Computed values

| crystal | symmetry | system | theory | remark | result |
|---|---|---|---|---|---|
| atomic Cl adsorbed on Al-terminated θ-CuAl2(001) precovered with 9.6 Cl per nm² | - | 1.46 nm² cell | rev-vdW-DF2 | the surface itself rearranges; an adsorbed state may be short-lived; the layer has a lower arrangement that the search missed; may include a further rebuilding of the surface | net Bader charge of the adsorbate -0.77 e; Δφ on adsorption 0.09 eV; top harmonic vibrational frequency of the adsorbed species 320 cm⁻¹ |
| InGaZnO4 in the R3m structure with 11.1% Si occupancy of the In positions (dopant density 1.4×10²¹ cm⁻³) | - | periodically doped crystal, Ga and Zn segregated by layer, neutral dopants, cell held at the pristine r2SCAN size and shape, no spin-orbit interaction | r2SCAN | the same calculation in HSE06 missed its lab check | optical effective mass for E ∥ c (pure host, rigid bands, equal electron count) 0.519 m_0; conductivity effective mass perpendicular to c (pristine host, rigid-band model, same electron density) 0.444 m_0 |
| SiH3 adsorbed on Si-terminated ZrSi2(021) (axes c < a < b) | - | - | RPBE//rev-vdW-DF2 | the same calculation in rev-vdW-DF2 missed its lab check | formation energy with SiH4(g) and H2(g) as reference states -0.65 eV |
| SiHCH3* → SiCH3* + H* on the Si-terminated CoSi2(111) surface | - | - | harmonic transition-state theory on rev-vdW-DF2 | this method missed its lab check on barriers; the barrier may be too low, as DFT didn't follow the whole path | log₁₀ of the forward rate constant kf (s⁻¹) at 200 °C 4.4; log₁₀ of the forward rate constant kf (s⁻¹) at 300 °C 5.9; log₁₀ of the forward rate constant kf (s⁻¹) at 400 °C 6.9; log10 of the reverse rate coefficient in s⁻¹ per surface site at 300 °C, for unit coverages of the reacting species 3.7 |
| Al(CH3CH(CH2)CH3)(N(CH3)2) adsorbed on Al-terminated Al3Ti(110) | - | - | optB88-vdW//rev-vdW-DF2 | the same calculation in rev-vdW-DF2 missed its lab check | formation energy (reference phases: Al(s), CH4(g), NH3(g), H2(g)) 2.07 eV |
| the reaction Mo(CH2CHCH2)Cp(CO)2* + O* → Mo(CH2CHCH2)Cp(CO)* + CO2* on Mo(321) | - | - | rev-vdW-DF2 | this method missed its lab check; the barrier may be far too high, as the path may not begin at the reactant's lowest pose; only an estimate, as no saddle converged | transition-state energy relative to the separately adsorbed reactants 3.78 eV |
| P substituting for Si at the (101) twin boundary in MnP-type NiSi | - | most stable site, one solute atom per 1.01 nm² | r2SCAN | - | minimum P-Ni distance from the solute 2.18 Å; minimum P-Si distance from the solute 2.66 Å; net atomic charge of the P solute (Bader) -0.36 e; V_Vor(P solute) 11.7 Å3 |
| Ti(NH)Br4(ads) → Ti(NH)Br3(ads) + Br(ads) on TiN(100) with mixed N/Ti termination | - | - | RPBE//rev-vdW-DF2 | - | forward barrier Ea,fwd, referenced to the adsorbed reactant 0.31 eV |
| glassy InGaZnO4 | - | O atom (neighbours Ga at 1.89 Å (which has 4 O), Ga at 1.91 Å (5 O), Zn at 2.02 Å (4 O); 2.48 Å from the defect) at interstitial H (charge -1; as H on metal; nearest metals Zn at 1.6 Å, Ga at 1.7 Å, Zn at 3.0 Å, Zn at 3.2 Å and Ga at 3.3 Å) | r2SCAN ΔSCF | not checked against measurements; a learned potential made the glass; usually not the lowest form at this charge; without the cell's charged background, about 0.2 eV higher per unit of positive charge | ΔBE(O 1s) relative to the O mean in the defect-free film -0.08 eV |
| cubic scandium trialuminide (Al3Sc) | Pm-3m, no. 221 | substitutional Al on the Sc sublattice paired with a single Sc vacancy | PBEsol + transition-state theory with r2SCAN vibrations | the same calculation in r2SCAN missed its lab check on diffusion in compounds | log₁₀ of the defect's own diffusivity (cm²/s, not multiplied by defect concentration) at 300 °C -29.1 |
| an isolated pair of neutral Ne and As atoms | - | lowest electronic state found | scalar-relativistic r2SCAN | - | highest occupied orbital eigenvalue εH at 2.8 Å -6.07 eV; highest occupied orbital eigenvalue εH at 3 Å -6.17 eV; highest occupied orbital eigenvalue εH at 3.25 Å -6.25 eV |
| surface reaction CH2C(CH)CH2O(ads) + O(ads) → CH2C(C)CH2O(ads) + OH(ads) on Ru(10-15) | - | - | rev-vdW-DF2 | this method missed its lab check | transition-state energy relative to the separately adsorbed reactants 1.18 eV |
| Si(110) slab with one H adsorbed on each Si atom of the top layer | - | reaction Si-H* + PH2(tBu) → Si-PH(tBu)* + H2 (PH2(tBu) = (tert-butyl)phosphine), surface cell area 1.25 nm² | r2SCAN+rVV10 | - | P–Si bond length of the newly formed bond in the product 2.28 Å |
| cubic Y2O3 | Ia-3 | interstitial P | r2SCAN with HSE06 band edges | a lower state may be missing | maximum stable charge state 5 e; minimum stable charge state -3 e |
| gaseous Hf(NH2)2 | - | name: diamidohafnium | CCSD(T)//ωB97X-D3(BJ) | not checked against measurements; the spin-orbit correction may lower a closed shell slightly too much; more diffuse functions might bind the anion more | EA_ad 0.11 eV |
| GeH4 + HCOOH → GeH3OCHO + H2 (gas-phase protonolysis) | - | - | PBE0-D3(BJ)//ωB97X-D3(BJ) | - | 298 K reaction enthalpy -17.8 kJ/mol |